At the MACE-MPA-0 (machine-learned potential) level, Ti2Ni-type Hf2Pt shows a B_0 of 140 GPa.
According to r²SCAN, Zr5Ni2 (P-1) has an electronic DOS in a window of about ±0.4 eV centered on the Fermi energy of 1.064 states/eV per atom.
According to PET-MAD-S 1.6 (machine-learned potential), K2NaZnF6 (Fm-3m) has a volume of 14 Å³ per atom.
At the HSE06 level, Pb2CN2BrCl (Cm) shows a formation energy referenced to the C2/m phases of Pb2CN2Cl2 and Pb2CN2Br2 of 1.323 meV per atom.